Calculated properties

According to r2SCAN+rVV10//rev-vdW-DF2, adsorbed CH3O on Me-amd-precovered (2.5 nm⁻²) Ir(111) (1.61 nm² cell, Me-amd: N,N'-dimethylacetamidinate) (remark: the same calculation in rev-vdW-DF2 missed its lab check on clean surfaces; the clean surface's cell may differ in width) has a change in adsorption energy from the clean surface (positive if weaker) of 0.01 eV. At the r²SCAN level, an O atom (neighbours Ga at 1.79 Å (which has 4 O), Ga at 1.82 Å (4 O), Zn at 2.10 Å (5 O); 3.01 Å from the defect) at an O vacancy (charge +2; the missing O was bonded to 3 Ga; nearest metals Ga at 2.0 Å, Ga at 2.5 Å, Ga at 3.1 Å, Ga at 3.5 Å and Ga at 3.5 Å) in amorphous Ga-Zn-O with Ga:Zn = 2:1 (remark: such values missed their lab check; a learned potential made the glass; the sign means little, as η is near 1) shows a quadrupole coupling C_Q of ¹⁷O of 5.13 MHz and a field-gradient asymmetry η of 0.95. At the ωB97M-V/C-PCM//B3LYP-D4 level, the aqueous cleavage of the Si-Ge bond of SiH(OH)2-GeH3 (a cluster model of SiGe) by NH2O⁻ (3 further explicit waters, etchant at 1 mol/L, associative path) (remark: this method missed its lab check) shows a Gibbs energy of the product complex relative to the separated reactants (25 °C) of -108.1 kJ/mol. According to r2SCAN+rVV10, a shorted MIM capacitor with a wurtzite GaN(0001) layer and SrVO3(001) electrodes (VO2 termination) (8 cation planes thick, cubic perovskite SrVO3 strained to fit the film, abrupt single-domain model, at the interface that the polarization points away from) (remark: not checked against measurements; an electrode reconstructed) has a distance from the film's outermost cations to the electrode's first plane of 2.90 Å, a buckling of the electrode's first plane of 0.68 Å, a Bader charge of the nearer half of the electrode of 2.75 e/nm², a mean Bader charge of the film's outermost N of -1.53 e and a greatest height of the film's N beyond its outermost cations of 0.86 Å.